gas-phase dissociative ionization e⁻ + OsCp2 → OsCp⁺ + Cp + 2 e⁻ by CCSD(T)//ωB97X-D3(BJ) (remark: not checked against measurements) → thermochemical threshold at 0 K 12.90 eV
reconstructed a-Al2O3 surface with OH, recoil ejection of OH from the surface, kick along the outward normal to the group OH as a whole, which has 1 O-Al bond to the surface and whose O lies 0.41 Å below the highest atom, 1.11 nm² cell at 0 K, one trajectory after a recoil of 7.591 eV by r²SCAN molecular dynamics (remark: a learned potential made the glass) → max. OH restoring force 3.81 eV/Å, OH rise at max. force 0.80 Å, ejection angle from the surface normal as the OH clears the surface 32 degrees, in-plane centre-of-mass kinetic energy of the OH group as it comes free 0.22 eV, KE_rot + KE_vib of OH as it clears the surface 0.01 eV, kinetic energy of the substrate when the OH group clears the surface 0.40 eV
β-Si3N4(10-10) with 4.5 NH2 and 4.5 NH per nm², etch step (*N)2SiF2 + HCl(g) → (*N)SiClF2 + *NH (HCl breaking the Si-N back bond; once the site has reacted with 1 HF), 1.32 nm² cell by HSE06-D3(BJ)//r²SCAN+rVV10 with a ωB97M-V cluster correction (remark: r2SCAN+rVV10 missed its lab check on barriers; a higher saddle may lie on the way; a proton is already shared or passed in the adsorbed state; the saddle covers only a later part of the step) → E(TS) − E(adsorbed reactants) 2.41 eV
M-phase (P21/c) HfO2 (-111) film with 6 layers of metal ions and vacuum on both sides, with 2 H2O taken up on each face, doped with 2 Y for Hf and 1 O vacancy per 44 Å² cell, dopants in the second cation layer by r²SCAN+rVV10 (remark: this method missed its lab check) → dopant segregation energy E_seg referenced to the film's middle layers (negative when segregation is favoured) -0.206 eV per Y
orthorhombic TiSi2 (Cmcm), diffusion of interstitial B, on the way B takes a site of Si and pushes that atom out by r2SCAN meta-GGA (remark: not checked against measurements; one hop wasn't confirmed by a DFT saddle, so a barrier may be higher; reaching this path from the most stable site may cost more) → activation energy for migration along [001] neglecting zero-point energy 1.37 eV, [001] migration barrier ΔE_mig including zero-point vibrational energy (ZPVE) 1.33 eV
a-Al2O3-coated a-InGaZnO4, added S atom (bonded to 1 Ga at 2.25 Å and 3 In at 2.55 to 2.77 Å; 1.6 Å into the amorphous InGaZnO4 from the interface) at an O vacancy with added S (charge 0; 1.6 Å into the amorphous InGaZnO4 from the interface) in a stack by HSE06 hybrid DFT (remark: one small model of the interface) → q_S (IAO, ground state) -0.35 e
4H-SiC(000-1), with one H on each top C atom, after replacing 6.1 H per nm² by I, 0.98 nm² cell by r²SCAN+rVV10 (remark: from a provisional projection; on the hexagonally stacked one of this polytype's two terraces) → initial-state average ICOHP of the back bonds to Si left unbroken, for surface C that gains 1 added I neighbors -7.27 eV, ⟨ICOHP⟩ of intact C–Si backbonds, after modification, surface C with 1 added I -7.31 eV
gas-phase Ir(Me-amd)(CO)2 + H -> Ir(CH3NC(CH2)NCH3)(CO)2 + H2, Me-amd: N,N'-dimethylacetamidinate by transition-state theory with Eckart tunneling on PW6B95-D3(BJ)//ωB97X-D3(BJ) (remark: not checked against measurements; the pair may be trapped as a complex) → common logarithm of the high-pressure limiting rate coefficient in cm³ molecule⁻¹ s⁻¹ at 100 °C -14.1, common logarithm of the high-pressure limiting rate coefficient in cm³ molecule⁻¹ s⁻¹ at 200 °C -13.5, common logarithm of the high-pressure limiting rate coefficient in cm³ molecule⁻¹ s⁻¹ at 300 °C -13.1, common logarithm of the high-pressure limiting rate coefficient in cm³ molecule⁻¹ s⁻¹ at 400 °C -12.7
GaP, Pt substitutional on Ga, in its lowest form at each charge by DD-r²SCAN (remark: the spin is unsure; not checked against measurements) → charge-state transition level (1+/0) referenced to the VBM 0.28 eV, shift per unit pressure of the (+1/0) defect level measured from the valence band edge, ET − EV 2 meV/GPa, rate of change with pressure of EC − ET for the (+1/0) level -20 meV/GPa
bare α-quartz SiO2(0001), closed by siloxane bridges, Cl atom (in Cl3Hf; bonded to Hf; Cl-Hf 2.37 Å) of the adsorbed product of the step HfCl4 → HfCl3* + Cl*, coverage 0.70 per nm² by HSE06 ΔSCF on r²SCAN+rVV10 geometries (remark: its lab check passed, but had no case like this; the product may have lower forms) → binding energy Eb of the chlorine 2p3/2 level with respect to the vacuum level of the surface without adsorbates (calibrated to one measured line) 204.17 eV
C-doped tetragonal (P42/nmc) Hf0.5Zr0.5O2 with C on 1.56% of anion sites and charge-compensating O vacancies on 1.56% of O sites, stress-free, one quasi-random Hf16Zr16CO62 cell by r²SCAN+rVV10 (remark: not checked against measurements) → shortest lattice parameter of the pseudocubic cell 5.080 Å, intermediate pseudocubic lattice constant 5.081 Å, longest pseudocubic lattice parameter 5.170 Å
orthorhombic NiSi (Pnma), interstitial Be by RPBE on r²SCAN geometries (remark: not checked against measurements) → dissolution energy of Be, referenced to bulk Be 0.96 eV